Task: estimate the DD-r2SCAN result for Zn on Si's site in 3C-SiC (space group F-43m) (net spin 2 μB at charge 0 and 1 μB at charge -1).
Answer: mass-weighted displacement ΔQ between the charge states (0/-1) 1.73 amu^½ Å and largest displacement of an atom between the charge states (0/-1) 0.17 Å

Q: What does DFT-r2SCAN give for Fe on Ga's site next to a vacancy of N in wurtzite GaN (space group P63mc) (net spin 5 μB at charge +3 and 4 μB at charge +2, in a metastable form at charge +3) (remark: one charge would lose its carrier to a band)?
A: The mass-weighted displacement ΔQ between the charge states (+3/+2) is 2.47 amu^½ Å and the largest displacement of an atom between the charge states (+3/+2) is 0.15 Å.

Q: What does DFT-HSE06 give for interstitial O near the interface of SiO2 on Si0.5Ge0.5(001) strained to Si (0.9 Å into the Si0.5Ge0.5 from interface 2, bonded to 2 Si at charge 0, bonded to 2 Si at charge -2) (remark: one site in one model; one charge is only metastable; the defect moves or rebonds away from this site; its depth differs with its charge; this method missed its lab check; includes rebonding)?
A: The mass-weighted displacement ΔQ between the charge states (0/-2) is 20.4 amu^½ Å.

Q: What does DFT-HSE06 give for O_i point defect near the interface of a-HfO$_2$ on a-InGa$_3$Zn$_2$O$_8$ (site 1.0 Å deep on the a-InGa$_3$Zn$_2$O$_8$ side of interface 2, coordination 1 Hf + 1 In + 2 O for q = +2, 2 Hf + 1 In for q = -2) (remark: one site in one model; the glass itself may hold the carrier; not converged with the cell's size; this method missed its lab check; includes rebonding)?
A: The mass-weighted displacement ΔQ between the charge states (+2/+1) is 13.4 amu^½ Å.

Task: estimate the HISS result for a substitutional Ge impurity at the Al site (GeAl) in alpha-alumina (space group R$\bar{3}$c, no. 167) (net spin moment: 0 μB for charge +1, 1 μB for charge 0) (remark: one charge is never the lowest (negative U)).
Answer: mass-weighted displacement ΔQ between the charge states (+1/0) 1.93 amu^½ Å and largest displacement of an atom between the charge states (+1/0) 0.18 Å

Task: estimate the DFT-HSE06 result for an O vacancy near the interface of amorphous SiO2 on β-Ga2O3(-201) (6.1 Å into the β-Ga2O3 from interface 2, at a site bonded to 4 Ga) (remark: one site in one model; not converged with the cell's size; an unsure charge correction; this method missed its lab check; includes rebonding).
Answer: mass-weighted displacement ΔQ between the charge states (+2/0) 19.7 amu^½ Å

Q: What does DFT-HSE06 give for In replacing Hf near the interface of an amorphous HfO$_2$ layer on amorphous InGaZn$_4$O$_7$ (site in the amorphous HfO$_2$ film, 2.0 Å off interface 2, CN = 8 (O)) (remark: one site in one model; the glass itself may hold the carrier; includes a wider rearrangement of the stack; involves a charge at which the stack's own anions bond to each other; not converged with the cell's size; this method missed its lab check; includes rebonding)?
A: The mass-weighted displacement ΔQ between the charge states (+1/0) is 30.5 amu^½ Å.

Task: estimate the HISS result for Ca on Al's site next to a vacancy of N in wurtzite AlN (space group P63mc) (net spin 1 μB at charge -1 and 0 μB at charge -2).
Answer: mass-weighted displacement ΔQ between the charge states (-1/-2) 1.34 amu^½ Å and largest displacement of an atom between the charge states (-1/-2) 0.12 Å